First-principles data

According to DFT (r2SCAN), Zr2Cr3Si5 (Ima2) has an E_form of -0.36 eV atom⁻¹. At the r2SCAN+rVV10 level, AgHg2BSe4 (I-4) shows an E_form of -0.16 eV atom⁻¹. According to DFT (r2SCAN), Cs9(CN)2I7 (C2/m) has an E_form of -1.35 eV atom⁻¹. According to r2SCAN+rVV10, GeBi (P-3m1) has an E_form of 0.16 eV atom⁻¹. At the r2SCAN+rVV10 level, Sc2MgGeP4 (P3m1) shows an E_form of -0.95 eV atom⁻¹. At the r2SCAN+rVV10 level, Zn3SnO (Pm-3m) shows an E_form of -0.17 eV atom⁻¹. According to r2SCAN+rVV10, Ti2Ni3Bi3 (Cc) has an E_form of -0.24 eV atom⁻¹. According to DFT (r2SCAN), Na4TcSe5 (P-1) (no spin) has an E_form of -0.79 eV atom⁻¹. According to r2SCAN+rVV10, MgHg2Se3 (Imm2) has an E_form of -0.62 eV atom⁻¹. At the r2SCAN+rVV10 level, CdTh5Te4 (P4/mmm) shows an E_form of -0.99 eV atom⁻¹. At the DFT (r2SCAN) level, Y3Rh2Ge (Cmcm) shows an E_form of -0.88 eV atom⁻¹. At the hybrid DFT (HSE06) level, Mn2FeO3 (Ibam) shows an E_form of -1.75 eV atom⁻¹. According to DFT (r2SCAN), Hf2Mn2CoGa (C2/m) has an E_form of -0.33 eV atom⁻¹. At the DFT (r2SCAN) level, half-Heusler MnIrSb shows an E_form of -0.39 eV atom⁻¹. At the DFT (r2SCAN) level, BaZn4O5 (I-4) shows an E_form of -1.81 eV atom⁻¹. According to hybrid DFT (HSE06), Li2Tc2N3H (P63/mmc) has an E_form of -0.21 eV atom⁻¹. At the DFT (r2SCAN) level, SrTh2H6 (P-3m1) shows an E_form of -0.59 eV atom⁻¹. According to DFT (r2SCAN), CsNaLiYBi2 (Pbcm) has an E_form of -0.72 eV atom⁻¹. At the DFT (r2SCAN) level, YMo4N5 (Pm) shows an E_form of -0.82 eV atom⁻¹. At the r2SCAN+U+rVV10 level, Cu2O(SeO4) (C2/c) shows an E_form of -0.73 eV atom⁻¹. According to hybrid DFT (HSE06), Ir2WO6 (P42/mnm) has an E_form of -1.25 eV atom⁻¹. At the r2SCAN+U level, LuV2O6 (P-1) shows an E_form of -2.87 eV atom⁻¹. According to DFT (r2SCAN), ZrSi3 (I4/mmm) has an E_form of -0.24 eV atom⁻¹. According to DFT (r2SCAN), Ta3NiH4 (R3c) has an E_form of -0.06 eV atom⁻¹. According to DFT (r2SCAN), ZrIBr (P31m) has an E_form of -1.17 eV atom⁻¹. At the hybrid DFT (HSE06) level, Hf9Zr5Ge2O32 (P1) shows an E_form of -3.36 eV atom⁻¹. At the DFT (r2SCAN) level, YCu2Si (Cmcm) (no spin) shows an E_form of -0.39 eV atom⁻¹. According to DFT (r2SCAN), Li2Sc3P3S (R3m) has an E_form of -1.58 eV atom⁻¹. According to DFT (r2SCAN), HfCrSn2 (Pmmm) has an E_form of -0.03 eV atom⁻¹. At the r2SCAN+rVV10 level, ScZrF7 (Imm2) shows an E_form of -4.15 eV atom⁻¹. According to DFT (r2SCAN), Nd2PdBi (C2/c) (no spin) has an E_form of -0.94 eV atom⁻¹. At the r2SCAN+rVV10 level, CoAgAs (P-62m) shows an E_form of 0.17 eV atom⁻¹.